compound; space group; case; functional; result; expt.
orthorhombic Sc2GeS5; Cmmm; -; r2SCAN+rVV10; V/N 21.7 A^3/atom; -
triclinic CrVF8; P-1; -; r2SCAN+U+rVV10; formation energy -2.88 eV atom⁻¹; -
rhombohedral Ti2Ni9Si; R-3m; -; r2SCAN; formation energy -0.41 eV atom⁻¹; -
hexagonal AcVGe3; P63/mmc; -; PBEsol; "theoretical density 8.36 g/cm3; energy above the lowest-energy combination of other phases -4 meV per atom; DOS at the Fermi level 0.43 per eV per atom"; -
monoclinic vanadium dioxide; C2/c; -; r2SCAN+U; "theoretical density 3.85 g/cm3; energy above the lowest-energy combination of other phases 22 meV per atom"; VO2 (P21/c): density = 4.68 g/cm³
trigonal NbCr2C2; P-3m1; double counting: fixed, bands: pbesol, kelvin: 600; PBEsol+DMFT at 600 K with a fixed double counting; minimum of the magnetic-ion character at the VBM and at the CBM (DMFT, 0 if gapless or if the gap is set by a wide band) 0.00 %; -
CrSbO4; P21212; -; r2SCAN+U; theoretical density 6.19 g/cm3; -
triclinic Ni13Pt2(2 -1 0); P-1; -; r2SCAN; surface energy 1.92 J/m^2; -